DFT results

With PBEsol on HSE06 geometries, we obtain for a pair made of a Cl-for-C substitution and a F interstitial defect in 4H-SiC in P63mc (4H polytype, charge +1, spin 1/2, on the hexagonal site of C, about C1 symmetry, nucleus: Si with 3 C at 1.83 to 1.84 Å, 1 Cl at 2.55 Å and 1 Si at 2.63 Å, with the most spin) a net spin on the atom (in its Voronoi cell) of 0.237 electrons.
With HSE, we obtain for a pair made of a La-for-Hf substitution and an O-site vacancy in ferroelectric orthorhombic HfO2 (charge 0, spin 1/2, on the O site with 3 Hf at a mean 2.10 Å, about C1 symmetry, nucleus: Hf with 6 O at 2.04 to 2.20 Å, with the most spin) (remark: the electron may be partly the host's own) a net spin on the atom (in its Voronoi cell) of 0.265 electrons, a net s spin on the atom (in its PAW sphere) of 0.005 electrons, a net p spin on the atom (in its PAW sphere) of 0.007 electrons and a net d spin on the atom (in its PAW sphere) of 0.118 electrons.
Calculations on C on Al's site next to Ca on Al's site in α-Al2O3 in R-3c (charge +1, spin 1/2, about C1 symmetry, nucleus: Al with 6 O at 1.84 to 1.97 Å, 3.85 Å from the atom with the most spin) with HSE (remark: a lower, rearranged state exists) yield a net spin on the atom (in its Voronoi cell) of 0.010 electrons, a net s spin on the atom (in its PAW sphere) of 0.001 electrons, a net p spin on the atom (in its PAW sphere) of 0.006 electrons and a net d spin on the atom (in its PAW sphere) of 0.004 electrons.
With r²SCAN on HSE06 geometries, we obtain for a Ti interstitial defect in Si (charge 0, spin 1, about C3v symmetry, nucleus: Si with 4 Si at 2.35 to 2.36 Å, 4.52 Å from the atom with the most spin, mean of 3 alike) (remark: the ground state is unsure) a net spin on the atom (in its Voronoi cell) of 0.003 electrons.
Calculations on F on O's site next to Ga on Sn's site in rutile SnO2 in P42/mnm (charge +1, spin 1/2, about Cs symmetry, nucleus: Sn with 6 O at 2.02 to 2.21 Å, 2.21 Å from the atom with the most spin) with DD-PBE0 on HSE06 geometries yield a net spin on the atom (in its Voronoi cell) of -0.006 electrons.
Calculations on a Ni-for-Zr substitution in monoclinic ZrO2 in P21/c (charge 0, spin 1, about C1 symmetry, nucleus: Ni with 6 O at 1.86 to 2.18 Å, part of the defect and with the most spin) with DD-PBE0 on HSE06 geometries (remark: a lower, rearranged state exists) yield a net spin on the atom (in its Voronoi cell) of 0.978 electrons.
With PBEsol on HSE06 geometries, we obtain for a W-for-Hf substitution in ordered Hf0.5Zr0.5O2 in Pc (polar orthorhombic phase, Hf and Zr in alternate (001) planes, charge +1, spin 1/2, about C1 symmetry, nucleus: Hf with 7 O at 2.02 to 2.26 Å, 3.79 Å from the atom with the most spin) a net spin on the atom (in its Voronoi cell) of 0.005 electrons.
With r²SCAN on HSE06 geometries, we obtain for Ru on Ti's site in rutile TiO2 in P42/mnm (charge +3, spin 1/2, about Cs symmetry, nucleus: Ti with 6 O at 1.84 to 2.11 Å, 3.09 Å from the atom with the most spin, mean of 2 alike) a net spin on the atom (in its Voronoi cell) of 0.015 electrons.
With r²SCAN on HSE06 geometries, we obtain for Ca on Al's site next to a vacancy of N in wurtzite AlN in P63mc (charge -1, spin 1/2, about C1 symmetry, nucleus: Al with 3 N at 1.88 to 1.94 Å, 3.17 Å from the atom with the most spin) a net spin on the atom (in its Voronoi cell) of 0.120 electrons.
With HSE, we obtain for a P-on-In antisite defect in InP (charge +1, spin 1/2, about C3v symmetry, nucleus: P with 1 P at 2.28 Å and 3 In at 2.62 to 2.66 Å, 3.98 Å from the atom with the most spin, mean of 3 alike) (remark: its structure isn't quite that of the measured centre) a net spin on the atom (in its Voronoi cell) of 0.070 electrons, a net s spin on the atom (in its PAW sphere) of 0.004 electrons, a net p spin on the atom (in its PAW sphere) of 0.028 electrons and a net d spin on the atom (in its PAW sphere) of 0.002 electrons.
Calculations on a Re-for-Si substitution in zinc-blende Si0.5Ge0.5 (an ordered alloy, charge +1, spin 1, about Td symmetry, nucleus: Si with 4 Ge at 2.40 to 2.41 Å, 3.96 Å from the atom with the most spin, mean of 12 alike) with DD-PBE0 on HSE06 geometries yield a net spin on the atom (in its Voronoi cell) of 0.023 electrons.
With DD-PBE0 on HSE06 geometries, we obtain for an Ag-for-Ti substitution in tetragonal SrTiO3 in I4/mcm (charge -2, spin 1/2, about Ci symmetry, nucleus: Ag with 6 O at 2.07 to 2.24 Å, part of the defect and with the most spin) (remark: some of the distortion may be the host's own) a net spin on the atom (in its Voronoi cell) of 0.529 electrons.
Calculations on a pair made of an As-for-N substitution and a Sc-for-Ga substitution in GaN (charge +2, spin 1, about Cs symmetry, nucleus: Sc with 4 N at 2.04 to 2.26 Å, 1 As at 2.52 Å and 3 Ga at 2.73 Å, part of the defect, 2.52 Å from the atom with the most spin) with r²SCAN on HSE06 geometries yield a net spin on the atom (in its Voronoi cell) of 0.000 electrons.
With PBEsol on HSE06 geometries, we obtain for a Fe-for-Y substitution in cubic Y2O3 in Ia-3 (charge +1, spin 2, on the Y site with 6 O at a mean 2.28 Å, about Ci symmetry, nucleus: Fe with 6 O at 1.94 to 2.26 Å, part of the defect and with the most spin) a net spin on the atom (in its Voronoi cell) of 3.294 electrons.
Calculations on a pair made of a Si-on-Hf antisite defect and a Si-on-Hf antisite defect in tetragonal HfSiO4 in I41/amd (charge +1, spin 1/2, about C1 symmetry, nucleus: Si with 4 O at 1.60 to 1.71 Å, part of the defect, 7.07 Å from the atom with the most spin) with r²SCAN on HSE06 geometries yield a net spin on the atom (in its Voronoi cell) of 0.000 electrons.
With HSE, we obtain for Zn on La's site in hexagonal La2O3 in P-3m1 (charge +1, spin 1, about Cs symmetry, nucleus: La with 7 O at 2.34 to 2.80 Å, 2.76 Å from the atom with the most spin, mean of 2 alike) (remark: a lower, rearranged state exists) a net spin on the atom (in its Voronoi cell) of -0.004 electrons and a net d spin on the atom (in its PAW sphere) of -0.003 electrons.
Calculations on a pair made of a S substitutional and an O interstitial defect in Ge (at the measured lattice, charge +1, spin 1/2, about C1 symmetry, nucleus: Ge with 4 Ge at 2.44 to 2.45 Å, 6.11 Å from the atom with the most spin) with PBEsol on HSE06 geometries yield a net spin on the atom (in its Voronoi cell) of 0.018 electrons.